Pb3SSeTe (C2/m) was studied in optB86b-vdW (remark: doubtful), where its CBM effective mass equals 0.14 m0.
A free-standing 2D crystal of LiO2Cl (P4_2/ncm) (1-layer) was studied in PBEsol+D3(BJ), where its CBM effective mass equals 1.42 m0.
SrAs2SeS3 (P1) was studied in r2SCAN, where its CBM effective mass equals 0.39 m0.
A sheet of SiP (R3m) (2 layers) was studied in rVV10, where its CBM effective mass equals 0.26 m0.
Within vdW-DF, CsBrF6 (R-3m) (remark: doubtful) is found to have a CBM effective mass of 3.17 m0.
Within r²SCAN+D3(BJ), a sheet of ZrSnS4 (C2/c) (1 layer) is found to have a CBM effective mass of 0.53 m0.
Within BLYP+D3(BJ), CsLiTeBr4Cl2 (C2) is found to have a CBM effective mass of 1.49 m0.
BaCaScTaO6 (F-43m) was studied in HLE16, where its CBM effective mass equals 0.73 m0.
Cu2ZrSTe2 (C2/m) was studied in PBEsol (remark: doubtful: the gap is so narrow that the bands may be inverted), where its CBM effective mass equals 1.38 m0.
BeSiSb2 (I-42d) was studied in LAK, where its CBM effective mass equals 0.32 m0.
Li2ReBr6 (P-31m) was studied in r²SCAN+rVV10 (remark: not the ground state; doubtful), where its CBM effective mass equals 2.29 m0.
yttrium bismuth oxide (YBiO4) (I4_1/amd) was studied in PBEsol, where its CBM effective mass equals 0.22 m0.